crystal, case, method, remark, result
gaseous VO2Br, name: bromodioxovanadium, B2GP-PLYP-D3(BJ)//ωB97X-D3(BJ), not checked against measurements; spin-contaminated, adiabatic ionization potential 10.92 eV
gaseous SiBr3, name: tribromosilyl radical, ωB97M-V//ωB97X-D3(BJ), -, adiabatic ionization potential 7.54 eV
gaseous MoO(NMe2)2, name: bis(dimethylamido)oxomolybdenum, B2GP-PLYP-D3(BJ)//ωB97X-D3(BJ), not checked against measurements, adiabatic ionization potential 6.11 eV; adiabatic electron affinity (AEA) 0.50 eV; VDE (anion) 0.84 eV
gaseous RuCp, name: (cyclopentadienyl)ruthenium, B2GP-PLYP-D3(BJ)//ωB97X-D3(BJ), not checked against measurements, adiabatic ionization potential 5.60 eV; vertical electron affinity 0.48 eV
gaseous GaH2(C2H4), name: (ethylene)dihydridogallium, ωB97M-V//ωB97X-D3(BJ), not checked against measurements, adiabatic ionization potential 6.51 eV
gaseous SiBr3I, name: tribromoiodosilane, r²SCAN-D4//ωB97X-D3(BJ), -, adiabatic ionization potential 9.48 eV
gaseous SnMe(tBu), name: (tert-butyl)(methyl)tin, ωB97M-V//ωB97X-D3(BJ), not checked against measurements, adiabatic ionization potential 7.14 eV
gaseous RuI3, name: ruthenium triiodide, r²SCAN-D4//ωB97X-D3(BJ), not checked against measurements; a ground state's spin is unsure, adiabatic ionization potential 8.18 eV
gaseous SnCl(NMe2)2, name: chlorobis(dimethylamido)tin, ωB97M-V//ωB97X-D3(BJ), not checked against measurements; a ground state's spin is unsure, adiabatic ionization potential 6.96 eV
gaseous C2H5, name: ethyl radical, B2GP-PLYP-D3(BJ)//ωB97X-D3(BJ), -, adiabatic ionization potential 8.09 eV
gaseous ZrI2, name: zirconium diiodide, PBE0-D3(BJ)//ωB97X-D3(BJ), not checked against measurements, adiabatic ionization potential 6.98 eV
gaseous TaCl4(dmp), name: tetrachloro(3-dimethylaminopropyl)tantalum, PBE0-D3(BJ)//ωB97X-D3(BJ), not checked against measurements; the ion is at best metastable, adiabatic ionization potential 8.07 eV
gaseous AlHI2, name: hydridodiiodoaluminium, r²SCAN-D4//ωB97X-D3(BJ), -, adiabatic ionization potential 9.22 eV
gaseous P4, name: tetraphosphorus, ωB97M-V//ωB97X-D3(BJ), not checked against measurements, adiabatic ionization potential 8.94 eV; adiabatic electron affinity (AEA) 0.09 eV; VDE (anion) 1.28 eV
gaseous ZrCl(OH)3, name: chlorotrihydroxozirconium, PBE0-D3(BJ)//ωB97X-D3(BJ), not checked against measurements; a structure keeps a stray imaginary mode, adiabatic ionization potential 10.27 eV
gaseous CH3OC(O)CH2, -, ωB97M-V//ωB97X-D3(BJ), not checked against measurements, IP_ad (cation rearranges during geometry optimization) 8.38 eV